Simulation summary

Crystal & Symmetry & Case & Method & Result \\
\hline
B20 nickel monosilicide(001) slab & P2₁3, No. 198 & 11.3 Å thick layer & AM05 & density of states within about 0.2 eV of the Fermi level 0.359 states/eV per atom \\
monoclinic Ti₃PtSi₄ & Pm, No. 6 & neutral interstitial titanium, simulation box of 32 atoms & DFT (r2SCAN) & density of states within about 0.4 eV of the Fermi level 0.492 states/eV per atom \\